{"formula": "LaPdSn₂", "sg": "P4/nmm", "xc": "GGA-PBEsol", "mean atomic volume [Å^3/atom]": 24.7}